First-principles data

Task: estimate the ωB97M-V/SMD//B3LYP-D4 result for the second intermediate in the aqueous cleavage of the Hf-N bond of Hf(OH)3-NHHf(OH)3 (a cluster model of the oxidised surface of a nitride of Hf) by HF2⁻ (3 further explicit waters, etchant at 1 mol/L, a path on which the metal first binds the new group; at this point: with the bond whole and a new group other than water on the metal).
Answer: Hf-N Wiberg bond order (bond to the leaving group) 0.48, intrinsic atomic orbital charge on the central Hf 1.78 e and intrinsic atomic orbital charge on the leaving N -1.00 e

Q: What does ωB97M-V/SMD//B3LYP-D4 give for the first transition state in the aqueous cleavage of the Hf-N bond of HfF3-NH2 (a cluster model of the oxidised surface of a nitride of Hf) by F⁻ (3 further explicit waters, etchant at 1 mol/L, a path on which the metal first binds the new group; at this point: Hf-F forms)?
A: The Hf-N Wiberg bond order (bond to the leaving group) is 0.35, the intrinsic atomic orbital charge on the central Hf is 1.81 e, the intrinsic atomic orbital charge on the leaving N is -0.80 e and the Hf-F Wiberg bond order (forming bond) is 0.11.